First-principles data

SnSc4SbTe2 [P2/m]
functional: PBEsol
bulk modulus: 68 GPa